Compound  Space group  System  Method  Remark  Result
Ge$_3$Si$_3$N$_8$  P$\bar{6}$  biaxially strained by +2% in the (0001) plane, cell otherwise fixed  PBE+D3  -  strain energy E$_s$ 13.47 meV/atom; mean in-plane normal stress in the tension-positive convention 9.021 GPa
PbFCl-type LaOCl  -  under biaxial strain of -1.5% in the (001) plane  DFT (PBE)  -  strain energy E$_s$ 3.403 meV/atom; mean in-plane normal stress in the tension-positive convention -1.784 GPa
MgSnSiO$_5$  Amm2  uniaxial [001] strain of +2.4%  DFT (r2SCAN)  -  strain energy E$_s$ 4.124 meV/atom; uniaxial normal stress (compression negative) 4.888 GPa
Mn$_2$STe  R$\bar{3}$m  uniaxial [0001] strain of +1.2%  PET-OMat-S (machine-learned potential)  -  strain energy E$_s$ 0.865 meV/atom; uniaxial normal stress (compression negative) 1.257 GPa
calcite-type AlBO$_3$  -  under biaxial strain of -3% in the (0001) plane  vdW-DF-C09  -  strain energy E$_s$ 27.68 meV/atom; mean in-plane normal stress in the tension-positive convention -19.34 GPa
Ni4GeSi3  R3  -3.6% biaxial strain in the (0001) plane  PET-OMat-S (machine-learned potential)  -  strain energy E$_s$ 18.05 meV/atom; mean in-plane normal stress in the tension-positive convention -6.627 GPa
Al$_3$NPAs  P3m1  under biaxial strain of -0.8% in the (0001) plane  DFT (PBE)  -  strain energy E$_s$ 1.393 meV/atom; mean in-plane normal stress in the tension-positive convention -1.385 GPa
Ba2ZnBi2  Ibam  -3% biaxial strain in the (010) plane  MACE-MPA-0 (machine-learned potential)  -  strain energy E$_s$ 15.01 meV/atom; mean in-plane normal stress in the tension-positive convention -2.207 GPa
Au2CuSn3  P63/mmc  -2.25% biaxial strain in the (0001) plane, other dimensions held  PET-MAD-S 1.6 (machine-learned potential)  -  strain energy E$_s$ 12.86 meV/atom; mean in-plane normal stress in the tension-positive convention -4.479 GPa
α-quartz SiO$_2$  P3$_2$21  biaxially strained by +1% in the (0001) plane, cell otherwise fixed  non-SCC DFTB (tight binding)  -  strain energy E$_s$ 0.573 meV/atom; mean in-plane normal stress in the tension-positive convention 0.732 GPa
PdAg$_5$Sn$_2$  Pmm2  under biaxial strain of +1% in the (100) plane  MACE-MPA-0 (machine-learned potential)  -  strain energy E$_s$ 1.098 meV/atom; mean in-plane normal stress in the tension-positive convention 0.915 GPa
TaS2  -  sheet, +2% biaxial strain in its plane  SevenNet-0 (machine-learned potential)  -  strain energy E$_s$ 6.793 meV/atom; average in-plane stress (tensile positive) 1.563 N/m
TiWSi$_4$  Amm2  under biaxial strain of -2.4% in the (001) plane  TPSS  doubtful  strain energy E$_s$ 15.22 meV/atom
Co2Pt3Ni  C2/m  -1.5% biaxial strain in the (001) plane  PET-OMat-S (machine-learned potential)  -  strain energy E$_s$ 6.060 meV/atom; mean in-plane normal stress in the tension-positive convention -4.898 GPa
Co3Cu2  C2/m  +1.6% biaxial strain in the (100) plane, other dimensions held  MACE-MPA-0 (machine-learned potential)  -  strain energy E$_s$ 6.335 meV/atom; mean in-plane normal stress in the tension-positive convention 5.347 GPa
MgCdZn$_2$Se$_4$  Pm  biaxially strained by +1.6% in the (001) plane, cell otherwise fixed  DFT (PBE)  -  strain energy E$_s$ 4.176 meV/atom; mean in-plane normal stress in the tension-positive convention 1.715 GPa
InGaAlN$_3$  P3m1  under biaxial strain of -2.25% in the (0001) plane  MACE-MPA-0 (machine-learned potential)  -  strain energy E$_s$ 14.88 meV/atom; mean in-plane normal stress in the tension-positive convention -8.708 GPa
Mo$_4$SSe$_7$  P3m1  under biaxial strain of +1% in the (0001) plane  PET-MAD-S 1.6+D3(BJ) (machine-learned potential)  -  strain energy E$_s$ 2.400 meV/atom; mean in-plane normal stress in the tension-positive convention 1.846 GPa
chalcopyrite CuGaTe$_2$  -  under biaxial strain of -0.8% in the (001) plane  r2SCAN+D3(BJ)-ATM  -  strain energy E$_s$ 0.914 meV/atom; mean in-plane normal stress in the tension-positive convention -0.660 GPa
LiPt$_2$Sn  P6$_3$/mmc  under biaxial strain of +0.75% in the (0001) plane  MACE-MPA-0 (machine-learned potential)  -  strain energy E$_s$ 1.238 meV/atom; mean in-plane normal stress in the tension-positive convention 1.455 GPa
Hf3Zr2CN4  Immm  +3.6% biaxial strain in the (001) plane  MACE-MPA-0 (machine-learned potential)  -  strain energy E$_s$ 46.95 meV/atom; mean in-plane normal stress in the tension-positive convention 16.37 GPa
Ti$_7$CN$_6$  R$\bar{3}$m  +2.4% axial strain along [0001] at fixed cross-section  PET-OMat-S (machine-learned potential)  -  strain energy E$_s$ 7.865 meV/atom; uniaxial normal stress (compression negative) 10.71 GPa
ZnBi$_2$SnO$_6$  R3  +1.5% axial strain along [11$\bar{2}$0] at fixed cross-section  MACE-MPA-0 (machine-learned potential)  -  strain energy E$_s$ 1.521 meV/atom; uniaxial normal stress (compression negative) 2.294 GPa
Hf$_3$CN$_2$  P2$_1$/m  under biaxial strain of -1% in the (001) plane  PET-OMAD-S (machine-learned potential)  -  strain energy E$_s$ 3.556 meV/atom; mean in-plane normal stress in the tension-positive convention -4.941 GPa
α-quartz BeF$_2$  -  under biaxial strain of -0.75% in the (0001) plane  DFT (PBEsol)  -  strain energy E$_s$ 0.636 meV/atom; mean in-plane normal stress in the tension-positive convention -0.370 GPa
RuNi3  Pmmn  +2.25% shear strain between [001] and [100]  CHGNet 0.3.0 (machine-learned potential)  -  strain energy E$_s$ 0.837 meV/atom; τ$_{shear}$ 1.104 GPa
Sn$_2$GeSi  P$\bar{4}$m2  biaxially strained by +1% in the (001) plane, cell otherwise fixed  r2SCAN+rVV10  -  strain energy E$_s$ 2.411 meV/atom; mean in-plane normal stress in the tension-positive convention 1.367 GPa
InTe  -  atomically thin sheet, uniaxial ΔL/L$_0$ = +0.5% along the in-plane direction orthogonal to a shortest lattice vector  DFT (PBE)  -  strain energy E$_s$ 0.122 meV/atom; uniaxial membrane stress (negative in compression) 0.202 N/m
anatase (TiO$_2$)  -  under biaxial strain of -1.5% in the (001) plane  GFN1-xTB (tight binding)  -  strain energy E$_s$ 3.123 meV/atom; mean in-plane normal stress in the tension-positive convention -3.266 GPa
rock-salt YAs  -  uniaxial [001] strain of -2.25%  CHGNet 0.3.0 (machine-learned potential)  -  strain energy E$_s$ 3.754 meV/atom; uniaxial normal stress (compression negative) -2.399 GPa
PbSrTi2O6  P4mm  -1.5% uniaxial strain along [110]  PET-OMAD-S+D3(BJ) (machine-learned potential)  -  strain energy E$_s$ 2.111 meV/atom; uniaxial normal stress (compression negative) -3.899 GPa
rhombohedral PbTiSb2  R3m, #160  uniaxial strain ∥ [0001]: -2.4%  vdW-DF-cx  -  strain energy E$_s$ 0.637 meV/atom; uniaxial normal stress (compression negative) -0.167 GPa